formula; space group; theory; result
Zr₄AuC₂As; P6̄m2, No. 187; r2SCAN meta-GGA; volume 16.8 Å³ per atom
Ba3Tm4O9; R32; r2SCAN meta-GGA; "electron density of states mass 1.0 m_e; effective density of conduction states at 300 K 2.7e+19 per cm³; distance to the next conduction band 0.94 eV; hole mass 3.5 m_e; hole density of states mass 3.2 m_e; effective density of valence states at 300 K 1.5e+20 per cm³"
Nb₂InB; R3̄m, No. 166; r2SCAN meta-GGA; "field gradient Vzz (Nb) 4.38 ×10²¹ V/m²; field gradient's asymmetry (Nb) 0.00; quadrupole coupling size (Nb) 33.9 MHz; highest NQR line (Nb) 5.65 MHz; field gradient Vzz (In) -24.1 ×10²¹ V/m²; field gradient's asymmetry (In) 0.00"
Li₂ThAs₂; P3̄m1, No. 164; r2SCAN meta-GGA; "nearest neighbours (Li–As) 2.66 Å; nearest neighbours (Th–As) 2.99 Å"
SrDy2CuO5; Pnma; r2SCAN meta-GGA; "electron mass (along b) 8.0 m_e; electron mass (along a) 12 m_e"
Nb5Ru6Sb; Immm; r2SCAN meta-GGA; "reflectance (450 nm) 59 %; reflectance (550 nm) 59 %; reflectance (633 nm) 59 %; reflectance (650 nm) 59 %"
Cs2AgBr2F2; Cmce; r2SCAN+rVV10; "largest spin moment within a sphere 0.43 μB; best other order less best altermagnet -7.9 meV per magnetic atom"
Ba₂Bi₂Si₄O₁₃; C2/c, No. 15; r2SCAN meta-GGA; "elastic constant (C44) 51.7 GPa; elastic constant (C55) 46.8 GPa; elastic constant (C66) 18.6 GPa; elastic constant (C15) -11.9 GPa; elastic constant (C25) -13.2 GPa; elastic constant (C35) -8.9 GPa"